DFT results

Q: What does r²SCAN give for the monoclinic Lu$_{2}$MgPtO$_{6}$ (100) surface in #14?
A: The surface energy is 1.85 J/m².

Task: estimate the GGA-PBEsol result for the (100) surface of ScO in Fm-3m.
Answer: surface energy 1.08 J/m²

Task: estimate the r²SCAN result for the (100) surface of Lu5Ir4Ge10 in P4/mbm.
Answer: surface energy 1.44 J/m²

Q: What does r²SCAN+U+rVV10 give for the triclinic Ti$_{7}$F$_{27}$ (011) surface in #1 (remark: may be polar)?
A: The surface energy is 0.27 J/m².

Task: estimate the r²SCAN result for the orthorhombic Ni$_{4}$GeAs (111) surface in #62 (spin polarisation off).
Answer: surface energy 1.09 J/m²

Q: What does r²SCAN give for the orthorhombic P$_{4}$O$_{6}$ (221) surface in #63?
A: The surface energy is 0.02 J/m².

Q: What does r²SCAN give for the (110) surface of Cu4In4PTe7 in F-43m?
A: The surface energy is 0.41 J/m².

Task: estimate the r²SCAN result for the trigonal Li$_{24}$MgZn$_{7}$P$_{4}$ (10-10) surface in #156 (remark: perhaps lowered by a distortion).
Answer: surface energy 0.68 J/m²

Q: What does r²SCAN give for the tetragonal Ba$_{2}$CdTi$_{2}$O$_{7}$ (201) surface in #113?
A: The surface energy is 0.79 J/m².

Q: What does r²SCAN+rVV10 give for the orthorhombic CuInHfS$_{4}$ (001) surface in #74?
A: The surface energy is 0.71 J/m².

Task: estimate the r²SCAN result for the monoclinic Ac$_{3}$AlO$_{6}$ (112) surface in #14.
Answer: surface energy 0.67 J/m²

Q: What does r²SCAN+rVV10 give for the orthorhombic Ag$_{2}$HgGeTe$_{4}$ (110) surface in #31?
A: The surface energy is 0.26 J/m².